compound; space group; system; method; remark; magnetization M [μ_B/atom]
VMn₃Te₈; R3̄m; 2D sheet, number of layers: 2; HISS; -; 0.87
ZrTiMnRu; F4̄3m; -; r2SCAN; doubtful; 0.21
Co₈Fe₄SiGe₃; Pm3̄m; -; r2SCAN; -; 1.49
HfVSnS₆; Cm; 2D sheet, 1L; r2SCAN+D3(BJ); -; 0.11